Simulation summary

H<sub>2</sub>HfSe<sub>2</sub> in C2/m, monoclinic was studied in rev-vdW-DF2, where its lowest optical phonon frequency at Γ (imaginary shown as negative) equals 92.20 1/cm.
Within GGA-PBEsol, zinc aluminate in Cmcm, orthorhombic is found to have a lowest optical phonon frequency at Γ (imaginary shown as negative) of 57.83 1/cm, an average ε<sub>∞</sub> of 3.804 and a long-wavelength index of refraction (isotropic average) of 1.950. As measured, ZnAl2O4 (spinel, Fd-3m) has a refractive index of 1.805 (at 589 nm, artificial).
ordered Ta<sub>0.125</sub>Nb<sub>0.875</sub> in Immm, orthorhombic was studied in GGA-PBEsol, where its lowest optical phonon frequency at Γ (imaginary shown as negative) equals 69.39 1/cm.
Mn4Se3S in P-43m was studied in r²SCAN (remark: not the ground state), where its lowest optical phonon frequency at Γ (imaginary shown as negative) equals 62.67 1/cm.
OTiZr<sub>3</sub> in Pm-3m, cubic was studied in MACE-MPA-0 (machine-learned potential), where its lowest optical phonon frequency at Γ (imaginary shown as negative) equals 106.6 1/cm.
Within GGA-PBEsol, CaINSr in R-3m, rhombohedral is found to have a lowest optical phonon frequency at Γ (imaginary shown as negative) of 49.03 1/cm.
Within r2SCAN+D3(BJ), C<sub>9</sub>H<sub>7</sub>As<sub>3</sub> in P-1, triclinic (P = 2 GPa) is found to have a lowest optical phonon frequency at Γ (imaginary shown as negative) of 33.85 1/cm.
AlC<sub>2</sub>Cr<sub>2</sub>Ta in P6<sub>3</sub>/mmc, hexagonal was studied in GGA-PBEsol, where its lowest optical phonon frequency at Γ (imaginary shown as negative) equals 50.36 1/cm.
Within SevenNet-0 (machine-learned potential), MgPt<sub>6</sub>Ta in P4/mmm, tetragonal is found to have a lowest optical phonon frequency at Γ (imaginary shown as negative) of 51.56 1/cm.
dry ice (carbon dioxide) (P = 2 GPa) was studied in SevenNet-l3i5+D3(BJ) (machine-learned potential), where its lowest optical phonon frequency at Γ (imaginary shown as negative) equals 69.98 1/cm.
Within MACE-MPA-0 (machine-learned potential), AlPtV in P6<sub>3</sub>/mmc, hexagonal is found to have a lowest optical phonon frequency at Γ (imaginary shown as negative) of -81.11 1/cm.
Mn4PtNi5 in C2/m was studied in SevenNet-0 (machine-learned potential), where its lowest optical phonon frequency at Γ (imaginary shown as negative) equals 49.63 1/cm.
Au<sub>5</sub>NiP in P4/mmm, tetragonal was studied in HSE, where its lowest optical phonon frequency at Γ (imaginary shown as negative) equals 48.44 1/cm.
AlLa<sub>2</sub>LuO<sub>6</sub> in I4/m, tetragonal was studied in MACE-MPA-0+D3(BJ) (machine-learned potential), where its lowest optical phonon frequency at Γ (imaginary shown as negative) equals -138.5 1/cm.
SrRhH6 in R-3m was studied in GGA-PBEsol, where its lowest optical phonon frequency at Γ (imaginary shown as negative) equals -1267 1/cm.
Al<sub>2</sub>As<sub>5</sub>B<sub>2</sub>Sb in R3m, rhombohedral was studied in PET-OMat-S (machine-learned potential), where its lowest optical phonon frequency at Γ (imaginary shown as negative) equals 16.64 1/cm.
Within GGA-PBEsol, AuBa<sub>2</sub>FO<sub>2</sub> in R-3m, rhombohedral is found to have a lowest optical phonon frequency at Γ (imaginary shown as negative) of 44.86 1/cm, an average ε<sub>∞</sub> of 3.765, a long-wavelength index of refraction (isotropic average) of 1.940 and a double refraction (n<sub>e</sub> − n<sub>o</sub>) of -0.055.
C20H8Cl4N2 in P21/c (at 4 GPa) was studied in r2SCAN+D3(BJ), where its lowest optical phonon frequency at Γ (imaginary shown as negative) equals 38.08 1/cm.
Within PET-OMat-S (machine-learned potential), Ca<sub>2</sub>CoZn<sub>2</sub> in Immm, orthorhombic is found to have a lowest optical phonon frequency at Γ (imaginary shown as negative) of 48.81 1/cm.
Within Stillinger-Weber (force field), ordered Cd<sub>0.25</sub>Zn<sub>0.75</sub>S<sub>0.75</sub>Se<sub>0.25</sub> in Amm2, orthorhombic is found to have a lowest optical phonon frequency at Γ (imaginary shown as negative) of 88.74 1/cm.
hcp copper in P6<sub>3</sub>/mmc, hexagonal ((0001) plane strained biaxially by +3%) was studied in GGA-PBEsol, where its lowest optical phonon frequency at Γ (imaginary shown as negative) equals 123.2 1/cm.
GeLaN<sub>2</sub>O<sub>2</sub>Y in P3m1, trigonal was studied in SevenNet-0 (machine-learned potential), where its lowest optical phonon frequency at Γ (imaginary shown as negative) equals 69.82 1/cm.
Ta5Cr2 in C2/m was studied in MACE-MPA-0 (machine-learned potential), where its lowest optical phonon frequency at Γ (imaginary shown as negative) equals 84.63 1/cm.
ordered Cd<sub>0.5</sub>Hg<sub>0.5</sub>S<sub>0.5</sub>Se<sub>0.5</sub> in P3m1, trigonal ((0001) plane strained biaxially by -1.6%) was studied in r²SCAN, where its lowest optical phonon frequency at Γ (imaginary shown as negative) equals 25.21 1/cm.